1. interstitial N in the Rh(100) subsurface, adsorbate density 5.2 N nm⁻² (3/cell), lowest-energy subsurface position of the weakest-bound atom for depths down to 2.15 Å, remaining adsorbates on the surface: BEEF-vdW on rescaled rev-vdW-DF2 geometries (remark: the same calculation in rev-vdW-DF2 missed its lab check on pure metals) energy relative to the N adatom 1.15 eV
2. gas-phase silylation TS for GeCl₄ + Si₂Cl₆ → GeCl₃SiCl₃ + SiCl₄, on the singlet potential energy surface: ωB97X-D3(BJ) absolute value of the imaginary frequency 199 1/cm, sum of Hirshfeld charges on the atoms of the first reactant 0.26 e
3. H_O in a-InSnO (In:Sn = 1:1): DD-PBE0 (remark: a learned potential made the glass; not checked against measurements; some of its traps are shallow in r2SCAN, and may ionise in a larger cell; leaves out sites that trap nothing; at some sites another trap is over 1 eV lower) σ of ε(+1/-1) over sites 0.48 eV, σ of ε(+1/-1) over sites, after any downhill hop at each charge 0.41 eV
4. N,H-codoped monoclinic HfO₂ (P21/c) with N on 1.56% and H on 1.56% of anion sites, Hf₃₂O₆₂NH supercell, zero stress: r2SCAN (remark: not checked against measurements) one third of the trace of the optical dielectric tensor 4.60
5. perovskite-phase CaTiO₃ with 1 magnesium and 1 tungsten co-substituted for titanium in every 8 formula units, lowest-energy configuration found, zero stress, space group P1, pseudocubic axes with a ≤ b ≤ c: PBEsol on r2SCAN+rVV10 geometries (remark: this method missed its lab check) optical relative permittivity parallel to a 5.74, high-frequency dielectric constant along b 5.79, ε^∞_cc 5.70
6. GaF3(01-12) with one added GaF3 unit, reaction Ga(C2H5)2* + F* + C2H6(g) → Ga(C2H5)3* + HF(g) at the added Ga atom (originally bonded to 6 F), 2.01 nm² cell: rev-vdW-DF2//r2SCAN+rVV10 (remark: not checked against measurements; a state may be metastable) reaction energy for uptake of the ligand 1.65 eV
7. the reaction Pt(CH3)2(CO)* → Pt(CH3)(CO)* + CH3* on Pt(111): harmonic transition-state theory on r2SCAN+rVV10//rev-vdW-DF2 (remark: the same calculation in rev-vdW-DF2 missed its lab check on barriers) log10 of the forward rate constant in s⁻¹ at 200 °C 7.9, log10 of the forward rate constant in s⁻¹ at 300 °C 8.7, log10 of the forward rate constant in s⁻¹ at 400 °C 9.3, 300 °C reverse rate constant per site at unit coverages, log10(k/s⁻¹) 4.7
8. bare Cu(100), Si atom (in SiH3; bonded to 3 H, and to 4 Cu of the surface; one of 2 alike) of reacted Si2H6 (split into 2 × SiH3 (on Cu)), coverage 0.99 per nm²: r2SCAN ΔSCF on r2SCAN+rVV10 geometries (remark: its lab check passed, but had no case like this; other products may be lower) Si 2p3/2 binding energy (referenced to the Fermi level, calibrated to one measured line) 99.97 eV